Simulation summary

We ran DD-PBE0 on HSE06 geometries on antimony on a lattice site complexed with nitrogen in an interstitial position (Sb_Si–N_i) in c-silicon (charge +1, spin 1/2, about Cs symmetry, nucleus: Si with 3 Si at 2.34 to 2.36 Å and 1 Sb at 2.66 Å, 5.89 Å from the atom with the most spin) (remark: sensitive to the k-mesh) and found that its net spin within the atom's Voronoi cell is 0.103 electrons.